[DFT-r2SCAN] RuSi (ruthenium monosilicide) (C2/m): 11 component of the elastic stiffness tensor in Voigt notation = 477 GPa, 12 component of the elastic stiffness tensor in Voigt notation = 170 GPa, 13 component of the elastic stiffness tensor in Voigt notation = 236 GPa, 22 component of the elastic stiffness tensor in Voigt notation = 432 GPa, 23 component of the elastic stiffness tensor in Voigt notation = 119 GPa, 33 component of the elastic stiffness tensor in Voigt notation = 413 GPa
[r2SCAN+rVV10] RbLaTe4 (P4/nbm): nearest-neighbour spacing d(Te–Te) = 2.79 angstrom, La–Te nearest-neighbor distance = 3.33 angstrom, Rb–Te nearest-neighbor distance = 3.75 angstrom